When the Ga2Mg5Rh4 (001) surface (P-1, No. 2) (22.4 Å thick) is calculated with v2-sregTM, the work function is 4.4 eV.
We ran GGA-PBEsol on a Pt-for-Cr substitution (12-fold site) in CrLaOSe2 (C2/m, No. 12) (1 of 6 replaced) and found that its lattice constant a is 11.63 Å, its lattice constant b is 3.874 Å, its lattice constant c is 8.215 Å, its mean distance from the doped site to its 2 nearest neighbours is 2.040 Å and its change in volume per atom is 0.790 %.